First-principles data

Formula & Symmetry & Method & V/N [Å³ per atom] \\
\hline
KZnGaCl$_{4}$ & #11 & r2SCAN+rVV10 & 26 \\